Simulation summary

β-Ga$_{2}$O$_{3}$ (C2/m), Li$_\text{i}$–Be$_\text{Ga}$, charge +1, spin 1/2, on the Ga site with 4 O at a mean 1.84 Å, about Cs symmetry, nucleus: Ga with 5 O at 1.82 to 1.99 Å and 1 Li at 2.36 Å, 2.35 Å from the atom with the most spin by HSE06 → e²qQ/h for ⁶⁹Ga 5.82 MHz, electric field gradient asymmetry parameter 0.28, local spin population from Voronoi analysis -0.001 electrons, s-orbital spin population in the atom's PAW sphere -0.005 electrons, PAW-sphere p spin population of the atom -0.005 electrons, integrated d spin density inside the atomic PAW sphere 0.007 electrons
GaN, Pb$_\text{Ga}$, charge 0, spin 1/2, about C3v symmetry, nucleus: Ga with 4 N at 1.92 to 1.96 Å, 3.96 Å from the atom with the most spin, mean of 6 alike by PBEsol on HSE06 geometries (remark: the sign means little, as η is near 1) → e²qQ/h for ⁶⁹Ga -5.71 MHz